Crystal & System & Functional & Remark & ⁷¹Ga quadrupole coupling constant (C_Q) [MHz] \\
\hline
a-InGaZnO$_4$ obtained at a quenching rate of 3 K ps⁻¹ & Ga atom (bonded to 4 O; 2.43 Å from the defect) at an O vacancy holding one H (charge -1; as H on metal; the missing O was bonded to 3 Ga; nearest metals Ga at 1.9 Å, Ga at 2.4 Å, Ga at 2.5 Å, Ga at 2.7 Å and Zn at 3.4 Å) & LAK on r2SCAN geometries & such values missed their lab check; a learned potential made the glass; it may ionize in a larger cell; metals trap two of the electrons, and in HSE06 such forms are almost never as stable as charge +1 & 18.1 \\